Simulation summary

* interstitial-type O defect near the boundary of non-crystalline La2O3 on non-crystalline SiO2, in amorphous La2O3, 5.3 Å away from interface 1, relaxed coordination 3 × La + 1 × O in charge state +2 and 4 × La in charge state -2: HISS (remark: one site in one model; a metastable level in HSE06; the same calculation in HSE06 missed its lab check) (+2/+1) charge transition level above the a-La2O3 VBM 2.40 eV, (+1/0) charge transition level above the a-La2O3 VBM 1.08 eV